First-principles data

Calculations on a hydroxyl's O at interstitial H (charge +1) in amorphous InGaZnO₄ cooled from the melt at 270 K/ps with HSE06 on r2SCAN geometries (remark: such values missed their lab check; a learned potential made the glass; some sites include a lasting rearrangement of the glass) yield a size of the quadrupole coupling C_Q of ¹⁷O (mean over the 6 sites where it's bonded to 1 In, 1 Ga and 1 Zn) of 5.16 MHz and an absolute value of C_Q(¹⁷O), averaged over the 5 sites with 1 In + 2 Zn coordination of 5.38 MHz. Calculations on the O atom (of those within 4 Å) whose 1s level changes most at interstitial H (charge -1) in amorphous In-Zn-O with In:Zn = 1:1 with LAK on r2SCAN geometries (remark: such values missed their lab check; a learned potential made the glass; some sites may ionize in a larger cell; some sites include a lasting rearrangement of the glass; most sites probably have a lower form) yield an absolute value of C_Q(¹⁷O), averaged over the 3 sites with 3 In + 1 Zn coordination of 2.63 MHz.